DFT results

Crystal, System, Method, Remark, "Relative energy of substitutional S, referenced to the most stable S state there [eV]", "Relative energy of the substitutional S–vacancy pair on Cu sites, referenced to the most stable S state there [eV]", "Relative energy of the S interstitial or interstitialcy, referenced to the most stable S state there [eV]"
S diffusion along the coincidence interface of Cu(001) with TiN(001), "13:9 coincidence cell, rotation angle 33.7°, TiN strained by 1.5% and 1.5%", PBEsol, the same calculation in r2SCAN missed its lab check; an idealized interface, 0.01, 0.00, 0.22